| Formula | System | Functional | Remark | C 1s core-level binding energy (CLBE, from the surface's pre-adsorption vacuum level, aligned to one measured peak) [eV] |
|---|---|---|---|---|
| α-cristobalite SiO2(101) with 4.9 single silanols per nm² | C atom (bonded to 3 H and C; one of 8 alike) of intact adsorbed Zr(OiPr)4, coverage 0.61 per nm² | r2SCAN ΔSCF on r2SCAN+rVV10 geometries | its lab check passed, but had no case like this; at best metastable, as a reacted form is lower | 290.01 |
| hydroxylated monoclinic HfO2 (001) facet with 7.6 μ-OH groups per nm² | C atom (in C5HF6O2; bonded to 3 F and C; one of 2 alike) of reacted hexafluoroacetylacetone (enol) (split into C5HF6O2 (on Hf) and H (on O)), adsorbed at an areal density of 0.95/nm² | PBEsol ΔSCF on r2SCAN+rVV10 geometries | its lab check passed, but had no case like this; other products may be lower | 297.08 |
| hydroxylated (0001)-oriented α-Al2O3 slab with 5.1 singly coordinated and 5.1 bridging OH groups per nm² | C atom (bonded to 2 H, O and C) of intact adsorbed EtOH, adsorbed at an areal density of 0.73/nm² | r2SCAN ΔSCF on r2SCAN+rVV10 geometries | a bond of the surface opens | 293.33 |